Computed values

With DFT (PBEsol), we obtain for a neutral nitrogen monovacancy (V_N) (site 2 of 6) in N6 Nb1 Ti3 Zr2 in Pmm2 (supercell size: 48 atoms) an electronic DOS in a window of about ±0.4 eV centered on the Fermi energy of 0.405 states/eV per atom.
Calculations on the Ag4 Cu1 (100) surface in Cmcm (film 4.0 angstroms in thickness) with EAM (force field) yield a surface energy γ of 0.98 J/m2.
With SG4, we obtain for ScZrRh6 in P4/mmm an electronic DOS in a window of about ±0.4 eV centered on the Fermi energy of 0.977 states/eV per atom.
Calculations on Hg3 Mg1 Te4 in I-42m with HISS yield a calculated largest spacing between adjacent energy levels near the Fermi level of 1.105 eV and a calculated gap between the highest occupied and lowest unoccupied levels of 1.105 eV.
With AM05, we obtain for a neutral boron monovacancy (V_B) in B2 Co1 Ir1 Sc1 in I-4m2 (relative to the pure elements, supercell of 25 atoms) (remark: doubtful: it includes the strain energy of another functional's geometry) a formation energy of 2.63 eV.
Calculations on the (001) surface of PdBiSe in P213 (12.8 Å film) with MGGAC yield an E_vac − EF of 4.72 eV.
Calculations on substitutional bromine on the tellurium site (Br_Te) in Mg1 Pd7 Te2 in Fmmm (substituted fraction x = 1/6) with r2SCAN meta-GGA yield a lattice constant a of 5.664 Å, a b-axis length of 5.672 Å, a unit cell dimension c of 22.31 Å, an average distance from the impurity site to the 8 nearest atoms of 2.830 Å and a relative change in volume per atom of 0.240 %.
With r2SCAN meta-GGA, we obtain for the Cu1 Pd1 Sc2 (110) surface in P4/mmm (film 6.9 angstroms in thickness) a surface energy γ of 1.38 J/m2.
Calculations on the In2 S1 Te1 (110) surface in Pmn21 (film 15.6 angstroms in thickness) with AM05 (remark: doubtful: it includes the strain energy of another functional's geometry) yield a surface energy γ of 0.19 J/m2.
With DFT-LDA, we obtain for the B2 Ti2 W1 (100) surface in P4/mbm (film 9.0 angstroms in thickness) an E_vac − EF of 4.12 eV.
Calculations on an atomically thin sheet of As1 S2 Sb2 in C2/m (1 monolayer) with r2SCAN+D3(BJ) yield a VBM depth below vacuum of 4.62 eV.
With mBEEF, we obtain for H substituting for O (site 3 of 4) in NbVO5 in Pnma (1 in 20) (remark: doubtful: the moment doesn't fit the electron count, so bands are partly filled on this k-mesh) a cell spin magnetic moment of 0.833 Bohr magnetons and a maximum spin magnetic moment on a single atom of 0.183 Bohr magnetons.
With HSE06 hybrid DFT, we obtain for the C6 Ti1 Zr5 (100) surface in C2/m (film 13.8 angstroms in thickness) a calculated E_gap of 0.00 eV.
With rVV10, we obtain for an atomically thin sheet of Hf3 S2 Se1 Te3 in P31m (1 monolayer) an energy of cleavage of 0.38 J/m2.
With r2SCAN meta-GGA, we obtain for the V1 W1 (001) surface in P4/nmm (film 12.2 angstroms in thickness) an electronic DOS in a window of about ±0.2 eV centered on the Fermi energy of 1.265 states/eV per atom.
Calculations on the As1 Sc1 Sr1 (100) surface in I4/mmm (film 4.4 angstroms in thickness) with HSE06 hybrid DFT yield an E_vac − EF of 2.91 eV.
With HSEsol, we obtain for the Ge1 Ni3 Pd2 Si3 (010) surface in Amm2 (film 16.1 angstroms in thickness) an E_vac − EF of 4.91 eV.
Calculations on a sheet of Al2Se5 in C2/m (2 layers) with N12-SX yield an electron affinity (EA) of 3.46 eV.
With SevenNet-l3i5 (machine-learned potential), we obtain for WMo4Ni in P-1 a G_VRH of 50.66 GPa, a Young's modulus (Voigt–Reuss–Hill average) of 142.1 GPa, a νH of 0.402, a longitudinal acoustic velocity (polycrystalline average) of 5.229 km/s, a speed of sound (shear waves, polycrystal) of 2.113 km/s and a θD from elastic constants of 287.1 K.
With HSE06 hybrid DFT, we obtain for substitutional aluminum on the germanium site (Al_Ge) (site 1 of 11) in Ge11 Si3 Sn2 in Pm (Al doping level: 2.27%) a calculated gap between the highest occupied and lowest unoccupied levels of 0.000 eV.
With MS-PBEl, we obtain for the (010) surface of CdZnSSe in Pm (18.1 Å film) an electron affinity (EA) of 3.91 eV.
Calculations on the (11-20) surface of LaTaSi3 in P63/mmc (6.2 Å film) with HSE06 hybrid DFT yield an electronic DOS in a window of about ±0.2 eV centered on the Fermi energy of 0.501 states/eV per atom.
Calculations on Ge1 Sb2 Se2 Te2 in R-3m with DFT (PBEsol) yield an electronic DOS in a window of about ±0.2 eV centered on the Fermi energy of 0.118 states/eV per atom.
Calculations on substitutional iodine on the tellurium site (I_Te) (site 2 of 3) in Sc3 Si1 Te2 in C2/m (substituted fraction x = 1/12) with DFT (PBEsol) yield an electronic DOS in a window of about ±0.4 eV centered on the Fermi energy of 0.418 states/eV per atom.